Computed values

According to rev-vdW-DF2, solid In(dmap)2Cl (molecular crystal, space group P-1, 2 formula units per primitive cell, hypothetical packing copied from the Ga analogue) has a calculated density of 1.580 g/cc.